{"formula": "Cu2HgAl2S5", "sg": "Cc", "xc": "GGA-PBEsol", "remark": "doubtful: the gap is so narrow that the bands may be inverted", "electron effective mass m* [m_e]": 0.13}